DFT results

With RPBE//r2SCAN+rVV10, we obtain for GaN(10-10) + 8.1 Cl/nm² (adsorbed on the bare surface) (simulation cell with a 0.99 nm² cross-section parallel to the surface) (remark: a rebuilt layer, which a real surface needn't reach) a change in the vacuum level from the unmodified surface, with potentials aligned deep in the slab of 2.07 eV.
Calculations on Ge(100)-(2×1):H,OH (one OH and one H per dimer, every OH on the same side of the row) after substituting Cl for 3.1 OH per nm² (simulation cell with a 1.28 nm² cross-section parallel to the surface) with r2SCAN+rVV10 (remark: this method missed its lab check on level shifts) yield a change in the vacuum level from the unmodified surface, with potentials aligned deep in the slab of 0.88 eV.
Calculations on initially bare 4H-SiC(11-20) slab + 3.7 H nm⁻² (simulation cell with a 1.07 nm² cross-section parallel to the surface) with RPBE//r2SCAN+rVV10 (remark: r2SCAN+rVV10 missed its lab check on level shifts) yield a change in the vacuum level from the unmodified surface, with potentials aligned deep in the slab of -0.30 eV.
Calculations on bare tetragonal SrTiO3(001), TiO2-ended, after 2.5 O per nm² were each replaced by 2 F (simulation cell with a 1.21 nm² cross-section parallel to the surface) with HSE06//r2SCAN+rVV10 yield a change in the vacuum level from the unmodified surface, with potentials aligned deep in the slab of 1.21 eV.
Calculations on initially bare anatase TiO2(001), after replacing 3.1 O per nm² by 2 Cl each (1.28 nm² cell) with HSE06//r2SCAN+rVV10 (remark: a rebuilt layer, which a real surface needn't reach; the starting surface has a lower form) yield a change in the vacuum level from the unmodified surface, with potentials aligned deep in the slab of 1.34 eV.
With r2SCAN+rVV10, we obtain for HF-dosed β-Si3N4(10-10) with 4.5 nm⁻² NH2 and 4.5 nm⁻² NH, at HF coverage 6.0 nm⁻² (simulation cell with a 1.32 nm² cross-section parallel to the surface) a change in the vacuum level from the unmodified surface, with potentials aligned deep in the slab of 0.00 eV.
Calculations on α-cristobalite SiO2(101) in reconstructed form, with surface NH2, after adsorption of 2.5 HCl per nm² (simulation cell with a 1.63 nm² cross-section parallel to the surface) with RPBE//r2SCAN+rVV10 (remark: the surface is metastable, as it has a lower form) yield a change in the vacuum level from the unmodified surface, with potentials aligned deep in the slab of 1.30 eV.
Calculations on F-covered Si(111) at 7.8 F atoms/nm², starting from the clean (2×2) reconstruction with adatoms and rest atoms (simulation cell with a 1.53 nm² cross-section parallel to the surface) with r2SCAN+rVV10 (remark: a rebuilt layer, which a real surface needn't reach; this method missed its lab check on level shifts) yield a change in the vacuum level from the unmodified surface, with potentials aligned deep in the slab of 1.18 eV.